At the hybrid DFT (HSE06) level, Cd at the In position (CdIn) (site 1 of 2) in Ag2In [P-62m] (doped with 11.1% cadmium) (remark: doubtful: the k-mesh, or the interpolation on it, may be too coarse) shows a DOS near EF (about ±0.4 eV) of 0.223 states/eV per atom.
According to DFT (PBEsol), SrGeV2O8 [P-3] has a computed widest DOS gap near the Fermi level EF of 3.208 eV and a computed E_LUMO − E_HOMO of 3.208 eV.
At the r²SCAN+rVV10 level, a (010)-oriented Fe3Pt2Ni surface [C2/m] (7.9 Å slab) shows a DOS near EF (about ±0.2 eV) of 0.601 states/eV per atom, an electron spin polarization in an energy window around EF of -47.82 % and a max. atomic spin moment ms of 3.267 Bohr magnetons.
According to r²SCAN+rVV10, a (001)-oriented CoNi2Al2 surface [I4/mmm] (14.4 Å slab) has a surface formation energy of 2.78 J/m^2.
According to PET-OMAD-S (machine-learned potential), S at the P position (S_P) in BaV2P2 [I4/mmm] (1-in-10 replacement) has a ΔE_sub of -0.88 eV.
According to DFT (PBEsol), a (110)-oriented YSc2Al surface [P4mm] (7.0 Å slab) has a work function φ of 3.27 eV.
According to PET-OMat-S+D3(BJ) (machine-learned potential), a neutral As self-interstitial (As_i) in Ga3NPAs [P3m1] (pure-element reservoirs, 36-atom supercell) (remark: doubtful: the cells may differ in a second way, such as a distortion that only some of them made, so their differences needn't come from the stated change) has a defect formation energy of 0.05 eV.
According to DFT (PBEsol), a (001) film of HfIn2 (t ≈ 13 Å, outermost In atoms replaced with Zn) has a DOS near EF (about ±0.2 eV) of 0.549 states/eV per atom.
According to DFT (r2SCAN), a (010)-oriented MgZrNi2 surface [Amm2] (5.0 Å slab) has a nearest-neighbor distance averaged over all atoms of 2.490 angstrom, a geometric slab thickness excluding atomic radii of 3.556 angstrom and a minimum nearest-neighbour distance of 2.374 angstrom.
At the TM level, a neutral Li interstitial (Li_i) in ordered Rb1.5K0.5NaBi [P3m1] (pure-element reservoirs, 32-atom supercell) (remark: doubtful: it includes the strain energy of another functional's geometry) shows a defect formation energy of 0.58 eV.
According to DFT (r2SCAN), Li at the Ag position (LiAg) (site 1 of 2) in Ag4Al5 [P-1] (1-in-16 replacement) has a ΔE_sub of -0.42 eV.
At the DFT (r2SCAN) level, a (100)-oriented CaCu2GeSe4 surface [I-42m] (12.2 Å slab) shows a surface formation energy of 0.64 J/m^2.